First-principles data

CrF2 in C2/m, No. 12 | r²SCAN+U | E_f: -2.63 eV atom⁻¹; vs observed: CrF2 (P21/c): formation enthalpy -778 kJ/mol (298 K)
Cs2PoF6 in P-3m1, No. 164 | HSE06 | E_f: -2.59 eV atom⁻¹
Hf5GaSn2 in I4/mcm, No. 140 | PBE | E_f: -0.42 eV atom⁻¹
KInSnS4 in P21/m, No. 11 | PBE | E_f: -0.74 eV atom⁻¹
BiMn7O12 in Cm | r²SCAN+U | E_f: -1.92 eV atom⁻¹
UPt2AlSi in P4/nmm, No. 129 | r2SCAN | E_f: -0.98 eV atom⁻¹
Ag2ReI2Cl4 in P21/c, No. 14 | r²SCAN+rVV10 | E_f: -0.56 eV atom⁻¹
ZrAs2SeS4 in C2, no spin | vdW-DF-cx | E_f: -0.65 eV atom⁻¹
CuZn2GaSe4 in Pmn21, No. 31 | r²SCANh | E_f: -0.76 eV atom⁻¹
MgBr2 in Ibam, No. 72, NSP calculation | r²SCAN+rVV10 | E_f: -1.59 eV atom⁻¹; vs observed: MgBr2 (P-3m1): formation enthalpy -519 kJ/mol (298 K)
Ba2NiRuO6 in Fm-3m, No. 225 | r²SCAN+U | E_f: -2.07 eV atom⁻¹
Fe2V4O13 in P-4, No. 81 | r²SCAN+U | E_f: -2.10 eV atom⁻¹
LiSc2Cl6 in C2/c | r2SCAN | E_f: -2.28 eV atom⁻¹
Li2ZnGe2Si2 in I-4, No. 82 | r2SCAN | E_f: -0.14 eV atom⁻¹
KVO3 in Pm-3m | PBE | E_f: -2.08 eV atom⁻¹; vs observed: KVO3 (orthorhombic, Pbcm): formation enthalpy -1170 kJ/mol
LiNiWCl6 in P2221, No. 17 | r²SCAN+U+rVV10 | E_f: -1.18 eV atom⁻¹
VBr3 in R-3, No. 148 | r²SCAN+rVV10 | E_f: -1.16 eV atom⁻¹; vs observed: formation enthalpy -447.9 kJ/mol (298 K)
RbCoVO4 in P63, No. 173 | r²SCAN+U | E_f: -2.11 eV atom⁻¹
LiZr2N3 in R3m, No. 160 | r2SCAN | E_f: -1.65 eV atom⁻¹
KNa2Bi in Fm-3m, No. 225 | r²SCAN+rVV10 | E_f: -0.53 eV atom⁻¹
KCuF4 in C2/m, No. 12 | HSE06 | E_f: -2.03 eV atom⁻¹
WAsOF7 in P-1, No. 2 | r²SCAN+D4 | E_f: -2.58 eV atom⁻¹
BaCoMnOS2 in Pmm2 | r2SCAN | E_f: -1.63 eV atom⁻¹
GdZnIn in P63mc, No. 186 | PBE | E_f: -0.48 eV atom⁻¹